First-principles data

Phosphorus at the boron position in c-BAs (charge +2) was studied in PBEsol (remark: from a small supercell, whose images affect the defect strongly), where its separation between the phosphorus atom and each of its 4 nearest arsenic atoms equals 2.29 Å and its harmonic phosphorus–arsenic stretch constant for the 4 closest arsenic atoms equals 9.1 eV/Å². Phosphorus at the aluminum position in AlAs (neutral) was studied in HSE06 (remark: from a small supercell, whose images affect the defect strongly), where its separation between the phosphorus atom and each of its 4 nearest arsenic atoms equals 2.51 Å.